Simulation summary

phenacite-type Ge<sub>3</sub>N<sub>4</sub>, point defect H<sub>i</sub>[0], 28-atom supercell by DFT-r2SCAN => computed maximum bandgap in the neighbourhood of the Fermi energy 2.144 eV, computed energy of the lowest unoccupied state relative to the highest occupied state 0.000 eV